First-principles data

## monoclinic C₂H₉Ag₂N₂S₃Sb (#7)
r2SCAN+rVV10 results
n(Ag 4d) per atom summed over filled states: 9.8
normalized first moment of the occupied Ag 4d projected density of states about the VBM: -3.19 eV
n(Sb 5s) per atom summed over filled states: 1.7
normalized first moment of the occupied Sb 5s projected density of states about the VBM: -8.84 eV
n(Sb 5p) per atom summed over filled states: 2.2
normalized first moment of the occupied Sb 5p projected density of states about the VBM: -3.44 eV

## hexagonal Hf₄In₃ (#191)
DFT-r2SCAN results
n(Hf 5d) per atom summed over filled states: 3.0
mean energy of the filled hafnium 5d states measured from the Fermi level: -1.53 eV
n(In 5s) per atom summed over filled states: 0.9
mean energy of the filled indium 5s states measured from the Fermi level: -6.62 eV
n(In 5p) per atom summed over filled states: 2.4
mean energy of the filled indium 5p states measured from the Fermi level: -3.44 eV

## cubic Ba₂ZnTaO₆ (#225)
DFT-r2SCAN results
n(O 2p) per atom summed over filled states: 5.1
mean energy of the filled oxygen 2p states measured from the Fermi level: -1.84 eV

## orthorhombic TiRuPt (#38)
DFT-r2SCAN results
n(Ti 3d) per atom summed over filled states: 2.8
mean energy of the filled titanium 3d states measured from the Fermi level: -2.30 eV
n(Ru 4d) per atom summed over filled states: 7.4
mean energy of the filled ruthenium 4d states measured from the Fermi level: -2.34 eV
n(Pt 5d) per atom summed over filled states: 8.8
mean energy of the filled platinum 5d states measured from the Fermi level: -4.03 eV